DFT results

With ωB97M-V//ωB97X-D3(BJ), we obtain for the reaction SF2Cl(g) + e⁻ → SFCl(g) + F⁻(g) (remark: not checked against measurements) a thermochemical threshold energy at 0 K of -1.24 eV.
With PBE0-D3(BJ)//ωB97X-D3(BJ), we obtain for the gas-phase dissociative electron attachment e⁻ + RuCpMe(CO)2 → RuMe(CO)2 + Cp⁻ (remark: not checked against measurements) a thermochemical threshold energy at 0 K of 2.37 eV.